{"formula": "the reaction CH3OH* → CH3* + OH* on Ir(211) precovered with 1.6 (EtCp) per nm²", "case": "1.82 nm² cell", "xc": "harmonic transition-state theory on rev-vdW-DF2", "remark": "this method missed its lab check on clean surfaces' barriers", "log10 k_fwd (s⁻¹) at 200 °C": -1.1, "log10 k_fwd (s⁻¹) at 300 °C": 1.3, "log10 k_fwd (s⁻¹) at 400 °C": 3.0, "lg(k_rev/s⁻¹) at 300 °C, site-normalised, unit coverages": -9.3, "log10 of the reactive uptake coefficient at 300 °C, excluding site blocking by the layer": -8.7}
{"formula": "the reaction MoH2Cp2* → MoHCp2* + H* on Mo(321) precovered with 10.8 H per nm²", "case": "1.67 nm² cell", "xc": "harmonic transition-state theory on optB88-vdW//rev-vdW-DF2", "remark": "the same calculation in rev-vdW-DF2 missed its lab check on clean surfaces' barriers; an adsorbate's ring lies on the surface, and has nearly left its metal; may be too fast, as any rise to the separated fragments isn't counted", "log10 k_fwd (s⁻¹) at 200 °C": 12.1, "log10 k_fwd (s⁻¹) at 300 °C": 12.2, "log10 k_fwd (s⁻¹) at 400 °C": 12.2}
{"formula": "the reaction SiHF2* → SiHF* + F* on Rh(100)", "xc": "harmonic transition-state theory on r2SCAN+rVV10//rev-vdW-DF2", "remark": "the same calculation in rev-vdW-DF2 missed its lab check on barriers; only an estimate, as no saddle converged; a reactant or product has no intact minimum; further bonds break past the saddle", "log10 k_fwd (s⁻¹) at 200 °C": 12.3, "log10 k_fwd (s⁻¹) at 300 °C": 12.3, "log10 k_fwd (s⁻¹) at 400 °C": 12.2}
{"formula": "decomposition CH₃OH* → CH₃* + OH* at 1.8 (Cp) nm⁻² precoverage on Ru(101̄5)", "case": "simulation cell of 1.69 nm² in the surface plane", "xc": "harmonic transition-state theory on RPBE//rev-vdW-DF2", "log10 k_fwd (s⁻¹) at 200 °C": -3.8, "log10 k_fwd (s⁻¹) at 300 °C": -1.0, "log10 k_fwd (s⁻¹) at 400 °C": 1.0, "lg(k_rev/s⁻¹) at 300 °C, site-normalised, unit coverages": -13.0, "log10 of the reactive uptake coefficient at 300 °C, excluding site blocking by the layer": -16.1}